hexagonal Sc3CoPd2Al3 (P-62m) was studied in r2SCAN, where its magnetic moment equals 0.1 μB per atom.